Calculated properties

| Formula | Case | Functional | Remark | Result |
|---|---|---|---|---|
| amorphous silicon oxycarbide with 9% C and no H (modelled as Si42C10O64) | one H2O molecule, at one cell's bottleneck, centred 2.4 Å from the nearest atom of the undisturbed glass, closest contact H to O 1.98 Å | r²SCAN+rVV10 | the glass is a bond-switching model; for the intact gas, which may also react with the glass; the gas only turns or shifts at the saddle; the top is approximate, as no saddle converged | jump distance 0.1 angstrom; Δr_max of the glass atoms (initial to final state of the jump) 0.1 angstrom; energy barrier for that single jump from its higher-energy side at coarser settings 0.44 eV; energy barrier for that single jump from its lower-energy side at coarser settings 0.44 eV |
| bare α-Al2O3 (0001) substrate | surface Al atom (bonded to 3 O, and to O of the adsorbate; 0.3 Å above the adsorbate-free surface's top heavy atom; one of 2 alike) beside intact adsorbed CoCp(CO)2, areal coverage of 0.73 per square nanometer | r²SCAN+rVV10 | - | minimum bond distance r_min(Al–O) 1.70 angstrom; length of the longest aluminum–oxygen bond 1.71 angstrom; Al–O bond length to the adsorbate 2.01 angstrom |
| a Ga dangling bond (backed by three N) with Si in place of the Ga near the interface of Al2SiO5 on GaN(0001) | 0.8 Å into the GaN from interface 1, the Ga face, (0001), of GaN against Al2SiO5 | TASK | one site in one model; shallow levels aren't counted | energetically favoured charge state with EF at the top of the GaN valence band 2 e; stable charge state at the CBM of GaN 0.00 e |
| amorphous SiO2 surface carrying 4.1 × 10¹⁴ OH/cm² | band of the umbrella of CH3 bonded to O (mixed with the scissor of CH2 bonded to two C; 3 modes per cell) at the reacting site after the step O-H* + Si(nPr)(OMe)3 → O-Si(nPr)(OMe)2* + MeOH, cell area 1.5 nm² | r²SCAN+rVV10 | such values missed their lab check in r2SCAN+rVV10; one small patch, and a learned potential made the glass; the product may have lower forms | harmonic vibrational frequency (intensity-weighted average) 1476 cm^-1; harmonic wavenumber after deuteration (H → D) 1100 cm^-1 |
| amorphous mixed oxide of indium, gallium and zinc in the atomic proportions 1:1:4 | Zn atom (bonded to 4 O; 1.82 Å from the defect) at an O vacancy (charge +2; the missing O was bonded to 1 Ga and 3 Zn; nearest metals Zn at 1.8 Å, Zn at 2.3 Å, Zn at 2.3 Å, Ga at 2.3 Å and Ga at 3.2 Å) | r²SCAN | not checked against measurements; a learned potential made the glass; includes a lasting rearrangement of the glass; without the cell's charged background, about 0.2 eV higher per unit of positive charge; with the core hole its sign may differ | initial-state Zn 1s binding energy relative to the average for zinc in the defect-free film -0.49 eV; Zn 1s binding energy shift in the initial-state approximation, relative to the same atom without the defect -0.45 eV |
| gaseous TiCl2(OMe)2 | name: dichlorodimethoxotitanium | ωB97X-D3(BJ) | - | Ti Hirshfeld charge 0.55 e; net charge on each Cl atom from Hirshfeld population analysis -0.20 e; lowest Hirshfeld charge on a single methoxo ligand -0.08 e; highest sum of Hirshfeld atomic charges within one methoxide ligand -0.07 e |
| gas-phase reaction Sr(NEt2)2 → Sr(NEt2) + NEt2 | - | a collision-limit estimate on r²SCAN-D4//PBE0-D3(BJ) | not checked against measurements | upper limit of log10 k∞ (k∞ in s⁻¹) at 200 °C -8.4; upper limit of log10 k∞ (k∞ in s⁻¹) at 300 °C -3.7; upper limit of log10 k∞ (k∞ in s⁻¹) at 400 °C -0.3 |
| gaseous BCl2(OSiMe3) | name: dichloro(trimethylsiloxy)borane | binary-encounter-Bethe (BEB) theory on Hartree-Fock orbitals with an ωB97M-V threshold | not checked against measurements | total EI cross section (100 eV) 19.6 Å²; total EI cross section (200 eV) 15.5 Å²; total EI cross section (500 eV) 9.04 Å²; total EI cross section (1000 eV) 5.46 Å² |
| reaction Rh(C2H4)2(Cp)* → Rh(C2H4)2* + (Cp)* on Rh(111) | - | optB88-vdW//rev-vdW-DF2 | the same calculation in rev-vdW-DF2 missed its lab check; the path may rise further; only an estimate, as no saddle converged | Ea from the adsorbed reactant 0.51 eV; ETS relative to the gas-phase reactant -0.86 eV |
| a-InGaZnO4 at a low density of 4.75 g/cm³ | O atom (bonded to 2 In and 2 Ga; 2.95 Å from the defect) at an O vacancy holding one H (charge +1; as H on metal; the missing O was bonded to 3 In; nearest metals In at 1.9 Å, In at 2.1 Å, In at 2.1 Å, Zn at 3.2 Å and Zn at 3.4 Å) | r²SCAN | not checked against measurements; a learned potential made the glass; without the cell's charged background, about 0.2 eV higher per unit of positive charge; with the core hole its sign may differ | initial-state O 1s binding energy relative to the average for oxygen in the defect-free film -0.14 eV; O 1s binding energy shift in the initial-state approximation, relative to the same atom without the defect 0.23 eV |
| gas-phase reaction Si2H6 + H2O → SiH2(SiH3)(OH) + H2 | - | transition-state theory on ωB97M(2)//PBE0-D3(BJ) | not checked against measurements; the barrier from the reactants' complex may be much higher | log10 of the pseudo-first-order rate constant in s⁻¹ at 100 Pa of co-reactant and 200 °C -14.2; log10 of the pseudo-first-order rate constant in s⁻¹ at 100 Pa of co-reactant and 300 °C -11.2; log10 of the pseudo-first-order rate constant in s⁻¹ at 100 Pa of co-reactant and 400 °C -9.0 |
| Cu(111) (clean surface) | C atom (bonded to N and 2 C; C-N 1.37 Å, C-C 1.40 to 1.41 Å) of intact adsorbed benzotriazole, areal coverage of 1.14 per square nanometer | PBEsol ΔSCF on r²SCAN+rVV10 geometries | its lab check passed, but had no case like this | EB(C 1s) (EF = 0, calibrated to one experimental line) 285.82 eV |
| O vacancy with added H near the amorphous Al2O3/amorphous In3GaZn2O8 interface | 0.6 Å into the a-In3GaZn2O8 from interface 2 | HISS | one site in one model; a lower structure may be missing; not checked against measurements | hydrogen binding energy (positive when bound, relative to the free atom) for EF at the bottom of the conduction band of amorphous In3GaZn2O8 3.11 eV |
| gas-phase dissociative electron attachment e⁻ + Zr(NEt2)2 → Zr(NEt2) + NEt2⁻ | - | r²SCAN-D4//ωB97X-D3(BJ) | not checked against measurements; a ground state's spin is unsure | thermodynamic threshold (T = 0 K) 3.24 eV |
| initial intermediate in aqueous-phase Si–Ge bond breaking by HF2⁻ in the SiHF2–GeH3 cluster model of SiGe | 3 further explicit waters, etchant at 1 mol/L, associative path; at this point: adduct | ωB97M-V/SMD//B3LYP-D4 | - | Wiberg index of the scissile Si–Ge bond to the leaving group 0.91; IAO charge on the central Si atom 1.38 e; q_IAO(leaving Ge) 0.12 e |
| the gas-phase ion-pair formation e⁻ + GeMe3(SiMe3) → GeMe2(SiMe3)⁺ + CH3⁻ + e⁻ | - | ωB97M-V//ωB97X-D3(BJ) | not checked against measurements | thermodynamic threshold (T = 0 K) 9.20 eV |